[r2SCAN] CuMnTeO6 (No. 7), (010) face: surface energy per unit area = 1.09 J m⁻²
[r2SCAN] Lu4Hf3O12 (P-1), (10-4) surface: surface energy per unit area = 1.12 J m⁻²
[HSE06] Na3BiZn2O6 (No. 12): computed minimum direct band gap = 2.91 eV
[r2SCAN] CuAlSnS4 (No. 74): bulk modulus = 87 GPa
[the RPA on formation and cohesion (on r2SCAN's orbitals)] TiS2 (No. 164): atomisation energy per atom within the random phase approximation (RPA) = 4.75 eV/atom; vs experimental value: cohesive energy 4.94 eV per atom (heats of formation)
[r2SCAN] La6Ir2O (No. 14): shear modulus G = 19 GPa, Young's modulus = 52.1 GPa
[r2SCAN] Ba3NiRuOsO9 (No. 164): magnetic moment = 0.00 μB/atom
[r2SCAN+rVV10] Ruddlesden-Popper Ba2SnO4 (I4/mmm), (001) surface: surface energy per unit area = 0.70 J m⁻²
[r2SCAN] MgTeO4 (No. 14), (001) face: surface energy per unit area = 1.16 J m⁻²
[r2SCAN+rVV10] K2HgSiTe4 (No. 121): mean atomic volume = 32.5 Å^3/atom
[r2SCAN] La2Ir5B4 (No. 69), (012) face: workfunction = 3.60 eV
[the RPA on the volume (on r2SCAN's orbitals)] Li3AgCl4 (No. 31): RPA equilibrium volume = 21.42 Å^3/atom